DFT results

compound; space group; functional; result
CdCu2SiSe3S; Cm; r²SCAN; r2SCAN high-frequency relative permittivity 7.99
SnRhCuS4; Imma; HSE06; "lattice thermal conductivity κa at 300 K (Boltzmann transport, HSE06 hybrid functional) 6.92 W m⁻¹ K⁻¹; κph,b (300 K, HSE06 BTE) 6.49 W m⁻¹ K⁻¹; HSE06 lattice thermal conductivity κ_lat in the c direction at 300 K from the phonon Boltzmann equation 6.23 W m⁻¹ K⁻¹; Λ at κ_cum/κL = 0.5 (HSE06 phonon BTE, 300 K) 96.8 nm; average isotopically pure lattice thermal conductivity at 300 K (BTE, HSE06) 6.62 W m⁻¹ K⁻¹; 4-phonon scattering normalised by total scattering for heat-transporting modes at 300 K (phonon Boltzmann equation, HSE06 hybrid DFT) 9.8 %"